According to DFT (r2SCAN), dolomite-type Mg0.5Cd0.5CO3 (R-3) has a gap slope with pressure of 60.4 meV/GPa, a computed gap slope with log volume of -6.44 eV, a computed least direct gap slope with log volume of -6.42 eV and a hydrostatic bulk modulus of 107 GPa.

According to r²SCAN+rVV10, ordered Ba0.25Ca0.75Se (P6_3/mmc) has a gap slope with pressure of -37.1 meV/GPa, a computed gap slope with log volume of 1.83 eV, a computed least direct gap slope with log volume of 1.11 eV and a hydrostatic bulk modulus of 49.4 GPa.

At the DFT (r2SCAN) level, Sm2SnS5 (Pbam) (remark: 4f levels left out) shows a gap slope with pressure of 1.1 meV/GPa, a computed gap slope with log volume of -0.09 eV, a computed least direct gap slope with log volume of -0.55 eV and a hydrostatic bulk modulus of 80.8 GPa.

At the DFT (r2SCAN) level, Rb4PtSi2O7 (P-1) shows a gap slope with pressure of 20.8 meV/GPa, a computed gap slope with log volume of -0.73 eV, a computed least direct gap slope with log volume of -0.82 eV and a hydrostatic bulk modulus of 35.3 GPa.

At the DFT (r2SCAN) level, 6H-perovskite NaBa3Ir2O9 shows a gap slope with pressure of 6.7 meV/GPa, a computed gap slope with log volume of -0.61 eV, a computed least direct gap slope with log volume of -0.90 eV, a log moment slope with log volume of 0.19 and a hydrostatic bulk modulus of 91.1 GPa.

According to r²SCAN+U, Li2NiO3 (C2/m) has a gap slope with pressure of 8.6 meV/GPa, a computed gap slope with log volume of -1.13 eV, a computed least direct gap slope with log volume of -1.38 eV and a hydrostatic bulk modulus of 132 GPa.

At the DFT (r2SCAN) level, Y3Si3O10F (P2_1/c) shows a gap slope with pressure of 34.3 meV/GPa, a computed gap slope with log volume of -4.44 eV, a computed least direct gap slope with log volume of -4.47 eV and a hydrostatic bulk modulus of 129 GPa.

At the r²SCAN+rVV10 level, ordered Sn0.5Ge0.5S (Pmc2_1) shows a gap slope with pressure of -82.3 meV/GPa, a computed gap slope with log volume of 2.49 eV, a computed least direct gap slope with log volume of 4.45 eV and a hydrostatic bulk modulus of 30.2 GPa.

According to r²SCAN+U+rVV10, double perovskite Cs2NaFeCl6 (Fm-3m) has a gap slope with pressure of 2.5 meV/GPa, a computed gap slope with log volume of -0.07 eV, a computed least direct gap slope with log volume of -0.07 eV, a log moment slope with log volume of 0.02 and a hydrostatic bulk modulus of 27.0 GPa.

At the DFT (r2SCAN) level, ordered Cs0.25K0.25Na0.5Li3SiO4 (I4/m) shows a gap slope with pressure of 85.0 meV/GPa, a computed gap slope with log volume of -6.13 eV, a computed least direct gap slope with log volume of -6.18 eV and a hydrostatic bulk modulus of 72.1 GPa.

According to DFT (r2SCAN), CuAuAl2S4 (I-42m) has a gap slope with pressure of 52.5 meV/GPa, a computed gap slope with log volume of -4.51 eV, a computed least direct gap slope with log volume of -4.51 eV and a hydrostatic bulk modulus of 86.0 GPa.

According to r²SCAN+U, Mg3VO4 (Pm-3m) has a gap slope with pressure of 33.5 meV/GPa, a computed gap slope with log volume of -5.75 eV, a computed least direct gap slope with log volume of -7.12 eV, a log moment slope with log volume of 0.16 and a hydrostatic bulk modulus of 172 GPa.

According to r²SCAN+rVV10, MgCdTe2 (R3m) has a gap slope with pressure of 85.4 meV/GPa, a computed gap slope with log volume of -3.46 eV, a computed least direct gap slope with log volume of -3.46 eV and a hydrostatic bulk modulus of 40.5 GPa.

At the DFT (r2SCAN) level, YAgSnSe3 (Cmcm) shows a gap slope with pressure of -73.4 meV/GPa, a computed gap slope with log volume of 3.58 eV, a computed least direct gap slope with log volume of 0.67 eV and a hydrostatic bulk modulus of 48.9 GPa.

At the r²SCAN+rVV10 level, K2Cd(SeCN)4·2H2O (C2/c) shows a gap slope with pressure of -86.6 meV/GPa, a computed gap slope with log volume of 1.24 eV, a computed least direct gap slope with log volume of 1.21 eV and a hydrostatic bulk modulus of 14.3 GPa.

At the r²SCAN+U level, SrZnCr(PO4)2 (P-1) shows a gap slope with pressure of 18.6 meV/GPa, a computed gap slope with log volume of -1.57 eV, a computed least direct gap slope with log volume of -1.66 eV, a log moment slope with log volume of 0.08 and a hydrostatic bulk modulus of 84.6 GPa.

At the r²SCAN+rVV10 level, Ba4SnTe5 (I4) shows a gap slope with pressure of -76.5 meV/GPa, a computed gap slope with log volume of 2.42 eV, a computed least direct gap slope with log volume of 2.19 eV and a hydrostatic bulk modulus of 31.7 GPa.

According to DFT (r2SCAN), NaBS2O8 (P2/c) has a gap slope with pressure of 91.3 meV/GPa, a computed gap slope with log volume of -2.71 eV, a computed least direct gap slope with log volume of -2.71 eV and a hydrostatic bulk modulus of 29.7 GPa.

According to DFT (r2SCAN), LiNdP4N8 (Pnma) (remark: 4f levels left out) has a gap slope with pressure of 22.8 meV/GPa, a computed gap slope with log volume of -3.72 eV, a computed least direct gap slope with log volume of -3.07 eV and a hydrostatic bulk modulus of 163 GPa.

At the DFT (r2SCAN) level, Gd2Cu(SO4)2(TeO3)2 (P-1) shows a gap slope with pressure of 35.6 meV/GPa, a computed gap slope with log volume of -1.95 eV, a computed least direct gap slope with log volume of -2.02 eV, a log moment slope with log volume of 0.00 and a hydrostatic bulk modulus of 54.9 GPa.

According to r²SCAN+rVV10, Ba2SnAs2 (P2_1/c) has a gap slope with pressure of -8.3 meV/GPa, a computed gap slope with log volume of 0.30 eV, a computed least direct gap slope with log volume of 0.42 eV and a hydrostatic bulk modulus of 36.4 GPa.

At the DFT (r2SCAN) level, wurtzite-derived Mg2SbN3 (Cmc2_1) shows a gap slope with pressure of 30.8 meV/GPa, a computed gap slope with log volume of -3.84 eV, a computed least direct gap slope with log volume of -3.84 eV and a hydrostatic bulk modulus of 125 GPa.

According to DFT (r2SCAN), AgCuF3 (P-1) has a gap slope with pressure of -47.1 meV/GPa, a computed gap slope with log volume of 3.45 eV, a computed least direct gap slope with log volume of 3.44 eV, a log moment slope with log volume of 0.05 and a hydrostatic bulk modulus of 73.2 GPa.

At the r²SCAN+U level, LaV(PO4)2 (C2/m) shows a gap slope with pressure of -3.9 meV/GPa, a computed gap slope with log volume of 0.49 eV, a computed least direct gap slope with log volume of 0.50 eV, a log moment slope with log volume of 0.12 and a hydrostatic bulk modulus of 125 GPa.